Calculated properties

Compound; Case; Method; Remark; Shortest adsorbate Mo–surface Mo bond length [Å]; Length of the shortest adsorbate-to-surface N-Mo bond [Å]; Largest adsorption-induced change in Mo-N bond length [Å]; Largest adsorption-induced change in C-N bond length [Å]; Largest adsorption-induced change in C-H bond length [Å]
Mo(NMe2)4 adsorbed on bare Mo(110); molecular adsorbate, areal density 0.89 nm⁻²; r²SCAN+rVV10; partly dissociated, with a bond stretched by over 18%; 2.58; 2.17; 0.417; 0.024; -0.013